Simulation summary

At the MACE-MPA-0 (machine-learned potential) level, a neutral Ga vacancy defect (Vac_Ga) in ordered Ga0.5Al0.5P in P-4m2 (32-atom cell, from the pure elements) shows a defect formation energy of 2.94 eV. According to r2SCAN, a neutral Ti vacancy (site 2 of 3) in ZrTi5N6 in C2/m (36-atom cell, from the pure elements) (remark: doubtful: it includes the strain energy of another functional's geometry) has a defect formation energy of 3.39 eV. At the PBE+D2 level, a neutral Sb-on-Te antisite (Sb_Te) (site 2 of 4) in hexagonal GeSb4Te7 (36-atom cell, from the pure elements) (remark: doubtful: it includes the strain energy of another functional's geometry) shows a defect formation energy of 0.53 eV. According to rSCAN, a neutral Se vacancy (site 2 of 4) in Pb2SnSe3 in P2/m (24-atom cell, from the pure elements) (remark: doubtful: it includes the strain energy of another functional's geometry) has a defect formation energy of 2.23 eV. According to PET-MAD-S 1.6 (machine-learned potential), a neutral Sn vacancy defect (Vac_Sn) (site 2 of 6) in AuCuSn2 in P3m1 (36-atom cell, from the pure elements) has a defect formation energy of 0.97 eV. At the PET-OMat-S (machine-learned potential) level, a neutral In-on-Y antisite (site 1 of 2) in Y2Sc3InN6 in Cm (24-atom cell, from the pure elements) shows a defect formation energy of 4.10 eV. According to MACE-MPA-0+D3(BJ) (machine-learned potential), a neutral I vacancy (site 2 of 2) in ZnI2O6 in P3 (27-atom cell, from the pure elements) has a defect formation energy of 6.25 eV. According to vdW-DF-C09, neutral interstitial O (O_i) in ordered K0.5Li0.5Ti2O4 in F-43m (28-atom cell, from the pure elements) (remark: doubtful: it includes the strain energy of another functional's geometry) has a defect formation energy of -4.01 eV. According to LDA, a neutral P-on-Zn antisite (P_Zn) in chalcopyrite ZnSiP2 in I-42d (32-atom cell, from the pure elements) (remark: doubtful) has a defect formation energy of 2.94 eV. At the PBE level, a neutral Al vacancy defect (Vac_Al) in YAl2 in Fd-3m (48-atom cell, Y-rich) shows a defect formation energy of 1.32 eV. According to r2SCAN+rVV10, a neutral W vacancy defect (Vac_W) (site 3 of 3) in NbW3Se8 in Pmm2 (24-atom cell, from the pure elements) has a defect formation energy of 3.67 eV. According to PBE, a neutral O vacancy (next to 2 Ru and 1 Ti) in TiRuO4 in P-421m (24-atom cell, from the pure elements) has a defect formation energy of 3.62 eV.